Relaxed structures from a DFT study of interstitial O in amorphous Ga-Zn oxide (Ga:Zn = 5:1)

They can include metastable forms and reference structures, such as a clean host or a free molecule. Learned potentials proposed many of the starting structures, and made any amorphous part.

A periodic cell (Ga60O103Zn12, charge -2), relaxed in HSE06:
175
Lattice="12.8269 0 0 0 12.8269 0 0 0 12.8269" pbc="T T T"
O 5.385 6.079 0.075
O 8.137 5.154 0.172
Ga 5.124 12.772 0.198
Ga 1.489 4.098 0.335
O 2.485 8.658 0.262
Ga 6.36 4.581 0.494
Ga 8.481 9.2 0.545
O 6.762 2.772 0.665
O 10.316 8.821 0.653
Ga 3.846 9.815 0.782
O 12.819 10.322 0.937
O 11.322 1.024 1.045
O 12.493 4.829 0.995
O 12.82 7.61 1.034
Ga 1.212 11.764 0.979
O 3.831 0.791 1.209
Ga 5.771 7.582 1.288
Ga 3.57 2.53 1.436
O 2.175 5.566 1.372
Ga 11 10.433 1.4
Ga 0.292 1.75 1.529
O 6.37 12.502 1.512
Ga 1.222 9.004 1.586
O 7.432 8.256 1.81
O 2.43 10.672 1.797
O 9.179 10.708 1.841
Ga 8.713 4.734 1.876
Zn 7.156 1.368 2.006
O 1.84 2.967 2.01
Ga 0.603 6.272 2.104
O 1.016 0.223 2.267
O 4.563 3.876 2.312
O 4.924 9.524 2.27
Ga 11.382 4.338 2.41
O 6.971 4.985 2.404
O 10.083 5.841 2.399
O 9.702 3.299 2.483
Ga 3.574 5.503 2.512
Ga 10.475 1.537 2.593
O 4.751 6.853 2.636
Zn 5.594 11.306 2.836
O 12.119 2.678 2.876
O 8.827 0.71 3.019
O 1.541 7.786 3.042
O 11.599 10.634 3.238
Ga 8.694 11.699 3.296
Zn 2.715 0.098 3.543
O 12.426 5.534 3.538
O 6.906 2.403 3.637
Ga 5.985 3.962 3.588
Ga 7.653 8.874 3.56
Zn 4.605 8.44 3.82
O 7.208 10.68 3.757
Ga 10.538 6.817 3.887
O 11.372 0.596 3.989
Zn 1.895 3.434 4.001
O 11.832 8.114 4.041
O 9.332 8.294 4.029
O 4.303 11.903 4.112
Ga 12.463 11.966 4.142
O 2.902 5.168 4.222
O 3.065 1.935 4.377
Ga 10.66 9.577 4.574
Ga 0.7 7.813 4.691
O 6.416 8.136 4.681
Ga 8.322 1.896 4.781
O 9.513 11.055 4.825
O 1.302 12.363 4.79
Ga 11.964 2.071 4.98
O 0.35 3.456 5.151
O 5.521 4.81 5.207
O 10.104 2.564 5.318
O 3.614 7.779 5.288
O 10.536 5.705 5.414
Ga 3.953 5.958 5.508
O 7.967 0.299 5.614
Ga 12.368 5.061 5.608
O 1.257 9.225 5.777
Ga 4.832 11.807 5.832
O 0.635 6.497 6.007
O 12.048 11.506 5.98
Ga 3.444 1.742 6.121
Ga 8.204 11.267 6.137
O 7.456 2.895 6.17
O 11.12 9.172 6.337
O 4.915 0.723 6.449
Ga 7.001 7.949 6.401
Ga 2.979 9.056 6.511
O 12.257 1.176 6.603
Ga 6.829 4.516 6.623
O 7.678 6.182 6.568
O 6.424 11.171 6.635
Ga 0.81 12.709 6.553
O 8.334 9.163 6.724
O 3.995 10.502 6.827
Zn 6.739 1.176 6.894
Ga 12.745 9.975 6.889
Ga 9.517 5.82 6.994
Zn 10.74 12.761 6.971
Ga 10.231 2.961 7.132
O 2.245 0.828 7.205
O 11.765 4.099 7.266
O 4.095 5.965 7.349
O 3.211 3.094 7.382
O 5.691 8.435 7.611
Ga 9.89 8.672 7.585
O 9.303 11.622 7.598
O 9.103 4.231 7.824
Zn 0.988 7.228 7.841
O 1.011 11.283 7.763
O 9.989 1.464 8.136
O 10.151 7 8.129
O 2.774 8.145 8.095
Ga 5.719 10.303 8.139
Ga 4.135 4.37 8.212
O 6.01 4.238 8.302
O 12.782 8.803 8.365
Ga 4.439 7.537 8.644
O 7.005 0.806 8.724
Ga 2.35 1.799 8.778
Ga 12.65 4.15 8.883
O 0.968 5.603 8.862
Ga 8.824 10.888 9.196
Ga 8.685 1.053 9.342
O 10.065 9.501 9.29
O 7.198 10.126 9.327
O 4.78 11.511 9.291
O 0.935 2.801 9.559
Ga 1.224 11.494 9.555
Zn 5.392 0.475 9.69
O 3.938 1.819 9.817
Zn 9.463 4.089 9.807
Ga 11.824 9.338 9.802
O 1.542 0.429 9.886
O 3.447 4.468 9.926
Ga 6.493 5.012 9.937
O 5.368 6.475 9.945
O 11.341 4.252 10.138
O 12.287 11.117 10.1
O 8.2 5.516 10.232
O 4.818 8.899 10.183
O 9.048 12.309 10.34
Ga 1.989 5.535 10.37
O 8.508 2.481 10.516
O 2.217 10.287 10.489
Ga 4.019 10.525 10.609
O 2.831 7.065 10.881
O 11.517 1.026 11.047
Ga 0.528 1.534 11.018
Ga 4.192 3.157 11.037
Zn 6.797 9.239 11.009
O 5.962 3.763 11.236
O 12.507 8.421 11.203
Zn 1.641 8.59 11.349
Ga 4.584 7.253 11.494
O 5.927 0.823 11.601
O 0.816 4.984 11.637
Ga 11.893 12.091 11.604
Ga 8.782 6.354 11.763
Ga 7.282 2.09 11.856
Ga 11.705 4.709 11.948
O 8.038 7.991 11.926
O 10.64 6.315 11.968
Ga 8.812 11.988 12.201
O 0.721 12.548 12.247
O 7.73 10.545 12.308
Ga 10.436 1.788 12.393
O 4.325 11.191 12.357
O 0.635 2.45 12.622
O 3.312 3.407 12.612
O 10.45 3.546 12.597
Ga 11.528 7.775 12.621
O 10.557 11.422 12.588
O 8.73 0.951 12.682
O 5.178 8.582 12.67
